First-principles data

Crystal, Symmetry, Case, Functional, Remark, Result
Ga2SbBi, P-4m2, -, r2SCAN, -, a 4.405 Å; c-axis lattice parameter 6.290 Å
ordered Hf0.6Zr0.4S0.4Se1.6, Cm, -, rVV10, -, mean atomic volume 25 Å^3/atom
Pd3TiZn2, P4/mmm, "(1 0 1) face, 11.0 Å film", r2SCAN+D3(BJ)-ATM, -, net spin moment 0.2 Bohr magnetons per atom
Ca3PtZn8, R-3m, "neutral vacant Ca site (20-fold site), 48-atom cell, from the pure elements", PET-OMAD-S (machine-learned potential), -, ΔEf 2.3 eV
GaPtU, P-62m, -, SCAN+rVV10, -, DOS near EF (about ±0.4 eV) 1.692 states/eV per atom; spin polarization near the Fermi level 73.57 %; maximum spin magnetic moment on a single atom 2.069 μ_B
Zr3Nb2Ge3, P63/mcm, "In substituting for Ge, 1 in 12", PBEsol, -, DOS near EF (about ±0.4 eV) 0.581 states/eV per atom
ZrTiTe4, P2/m, "In substituting for Ti, 1 in 4", rev-vdW-DF2, -, DOS near EF (about ±0.4 eV) 0.442 states/eV per atom
ordered In0.4Ga0.6P0.2Sb0.8, R3m, "(11-20) face, 8.7 Å film", PBEsol, -, γ_surf 0.4 J m-2
dinickel orthosilicate, Fd-3m, "Li-on-Ni substitution, 1 in 8", DD-PBE0, -, calculated maximum bandgap in the neighbourhood of the Fermi energy 2.165 eV; calculated energy gap between occupied and unoccupied states 0.000 eV; M_tot per cell 13 μ_B; maximum spin magnetic moment on a single atom 1.653 μ_B
Al2CGa, P63/mmc, "(10-10) face, 10.6 Å film", PBEsol, -, WF 4.1 eV
Cu4Y3Zn2, C2/m, -, PBEsol, -, bulk modulus K 84 GPa
Sr2HfS4, Pbam, "(100) surface, 14.6 Å film", HSE12s+SOC, -, CBM depth below vacuum 3.3 eV
ordered CrSeCl0.5I0.5, Pmm2, "two-dimensional crystal, 1 layer", rVV10, doubtful, CBM depth below vacuum 5.9 eV
V4HfTiO10, Amm2, "neutral O vacancy (next to 1 Hf and 2 V), 48-atom cell", PBEsol, -, maximum spin magnetic moment on a single atom 1.523 μ_B
Ca5LaN4, C2/m, "(100) surface, 7.6 Å film", PBEsol, -, γ_surf 0.6 J m-2
La2Cu3Ga6, P31m, "neutral Ga vacancy (3-fold site), 33-atom cell, from the pure elements", PET-MAD-S 1.6 (machine-learned potential), -, ΔEf 1.7 eV
Cr3MoTi2, P4/mmm, -, PBEsol, -, mean atomic volume 13 Å^3/atom
Ca2CuGe3Ni4, P-4m2, "neutral Ni-on-Ge antisite defect (4-fold site), 30-atom cell, from the pure elements", LDA, doubtful: it includes the strain energy of another functional's geometry, ΔEf 1.7 eV
PdAgZnIn, F-43m, -, PBEsol, -, C44 49.86 GPa; Hill-averaged Poisson ratio 0.421
Ba3LaMg4, P4/mmm, "(1 1 0) face, 8.8 Å film", r2SCAN, -, mean distance to the closest neighbouring atom 3.545 Å; slab thickness d between the centres of the outermost atoms 6.358 Å; shortest interatomic contact 3.320 Å
Mo2SSe7TiW, P1, middle pair, TM, -, DOS near EF (about ±0.4 eV) 0.349 states/eV per atom
AgY5, P4/mmm, -, BLYP, doubtful: it includes the strain energy of another functional's geometry, formation energy from the elements -0.1 eV per atom
Nb2Ru5Ti3, P4/mmm, "(1 1 0) face, 8.7 Å film", HSE06, doubtful: it includes the strain energy of another functional's geometry, γ_surf 2.6 J m-2
Ti12AgIn3, P4/mmm, "neutral Ag-on-In antisite (site 2 of 2), 32-atom cell, from the pure elements", r2SCAN+D3(BJ), -, ΔEf 1.1 eV